First-principles data

At the r2SCAN meta-GGA level, Ru₂NbY₂ (space group #71) shows a plasma energy ħω_p of 4.37 eV, a square root of the mean-square Fermi velocity of 4.50 ×10⁵ m/s, a product of resistivity and mean free path of 12.3 ×10⁻¹⁶ Ω m², a minimum plasma energy ħω_p of 2.97 eV, a max. plasma freq. of 4.94 eV and a product of resistivity and electron mean free path along the most favourable axis of 9.61 ×10⁻¹⁶ Ω m². At the r²SCAN+rVV10 level, ReNaCl₆ (space group #12) shows a computed energy band gap of 0.17 eV. According to r2SCAN meta-GGA, ZnCu₂Sc₂ (space group #71) has a plasma energy ħω_p of 4.05 eV, a square root of the mean-square Fermi velocity of 3.68 ×10⁵ m/s, a product of resistivity and mean free path of 12.6 ×10⁻¹⁶ Ω m², a minimum plasma energy ħω_p of 3.82 eV, a max. plasma freq. of 4.37 eV and a product of resistivity and electron mean free path along the most favourable axis of 11.7 ×10⁻¹⁶ Ω m². At the r2SCAN meta-GGA level, Tl₂NiC₄N₄ (space group #14) shows a Vzz at the Tl nucleus of -2.30 ×10²¹ V/m², an asymmetry parameter of the electric field gradient at Tl of 0.59, a Vzz at the Ni nucleus of -2.70 ×10²¹ V/m², an asymmetry parameter of the electric field gradient at Ni of 0.14, a Ni quadrupolar coupling constant CQ (absolute value) of 10.6 MHz and a max. NQR freq. (Ni) of 5.31 MHz. According to r2SCAN meta-GGA, Y₂CaF₈ (space group #8) has a V/N of 12.8 Å³/atom. At the r2SCAN meta-GGA level, ScVRu2 (space group Fm-3m) shows a DOS at the Fermi level of 0.19 per eV per atom. According to r²SCAN+U shifted to the HSE06 gap, Mn2TiSnO6 (space group R3) has a refractive index extrapolated to infinite wavelength of 2.14, an ion-clamped dielectric constant of 4.58, an index of refraction at 589 nm of 2.22, an optical birefringence (λ → ∞) of 0.055, an optical birefringence at 589 nm of 0.064 and an Abbe coefficient of 17. At the r²SCAN+U level, NiTlO₃ (space group #62) shows a mean Bader basin volume V_Bader of Tl of 14.4 Å3, a mean Bader basin volume V_Bader of Ni of 7.5 Å3 and a mean Bader basin volume V_Bader of O of 10.6 Å3.